Simulation summary

1. rhombohedral Bi$_2$SeS$_2$ (R-3m): HSE ΔH$_f$ -0.33 eV/atom
2. orthorhombic Bi$_3$SbS$_6$ (Pmc2$_1$): r²SCAN+rVV10 ΔH$_f$ -0.42 eV/atom
3. orthorhombic GaFeMn (Pnma): r²SCAN ΔH$_f$ -0.16 eV/atom
4. rhombohedral Sb$_3$AsTe$_3$ (R-3m): r²SCAN+D4 ΔH$_f$ -0.07 eV/atom
5. CaAl2S4 (Fddd): r²SCAN ΔH$_f$ -1.64 eV/atom
6. orthorhombic K$_2$HoWO$_8$P (Ibca): r²SCAN ΔH$_f$ -2.83 eV/atom
7. MnCu4 (I4/m): r²SCAN ΔH$_f$ -0.04 eV/atom
8. α-zirconium oxyphosphate: r²SCAN ΔH$_f$ -3.09 eV/atom
9. LaNi4Cu (P-6m2): r²SCAN ΔH$_f$ -0.22 eV/atom [expt.: LaNi4Cu (P6/mmm): formation enthalpy -34.2 kcal/mol (298 K, aluminum solution calorimetry)]
10. triclinic Bi$_2$Rh (P-1): r²SCAN+rVV10 ΔH$_f$ -0.21 eV/atom
11. trigonal TiPdTe$_2$ (P-3m1): r²SCAN+rVV10 ΔH$_f$ -0.61 eV/atom
12. triclinic AlInCu$_2$SeS$_3$ (P1): r²SCAN+rVV10 ΔH$_f$ -0.75 eV/atom
13. hexagonal InAuHo (P-62m): GGA-PBEsol ΔH$_f$ -0.80 eV/atom
14. tetragonal CuBaSe$_2$ (P4/nmm): HSEsol ΔH$_f$ -1.27 eV/atom
15. hexagonal NbYN$_2$ (P6$_3$/mmc): HSE ΔH$_f$ -1.55 eV/atom
16. trigonal RhCo$_5$Ca$_{24}$O$_{36}$ (P-3): r²SCAN+U ΔH$_f$ -2.68 eV/atom
17. Zn16O15N (Cm): B3LYP ΔH$_f$ -1.50 eV/atom
18. orthorhombic Cd$_3$PdRb (Imma): r²SCAN+rVV10 ΔH$_f$ -0.16 eV/atom
19. orthorhombic Ru$_2$YSiC (Cmcm): r²SCAN+rVV10 ΔH$_f$ -0.69 eV/atom
20. monoclinic YSb$_{24}$As$_7$S$_{48}$ (Cm), spin-restricted: r²SCAN+D4 ΔH$_f$ -0.33 eV/atom
21. cubic In$_{32}$SbP$_{31}$ (P-43m), spin-restricted: r²SCAN+rVV10 ΔH$_f$ -0.34 eV/atom
22. Li2Cu3Ga (R-3m): GGA-PBEsol ΔH$_f$ -0.16 eV/atom
23. monoclinic TcBi$_{23}$Te$_{24}$Se$_{24}$ (Cm): r²SCAN ΔH$_f$ -0.26 eV/atom
24. tetragonal Au$_4$Mg$_5$Ge (P4/mmm): r²SCAN ΔH$_f$ -0.49 eV/atom
25. orthorhombic PtLa$_3$Ge$_3$ (Imm2): r²SCAN ΔH$_f$ -1.02 eV/atom
26. alpha-Rb2Te (Pnma): r²SCAN ΔH$_f$ -1.20 eV/atom
27. Li3Mg4Ga (R-3m): r²SCAN ΔH$_f$ -0.12 eV/atom
28. tetragonal CdSr$_4$O$_5$ (I4/m): r²SCAN ΔH$_f$ -2.62 eV/atom
29. C15 ScAl2 (Fd-3m): r²SCAN ΔH$_f$ -0.53 eV/atom [expt.: formation enthalpy -141.6 kJ/mol, or -0.4892 eV/atom (reaction calorimetry)]
30. tetragonal InCdMgAgTe$_4$ (I-4): r²SCAN+rVV10 ΔH$_f$ -0.54 eV/atom
31. orthorhombic AgNaGe (Imm2): r²SCAN ΔH$_f$ -0.12 eV/atom
32. monoclinic Al$_{16}$Ni$_7$CaO$_{32}$ (Cm): r²SCAN+U ΔH$_f$ -2.80 eV/atom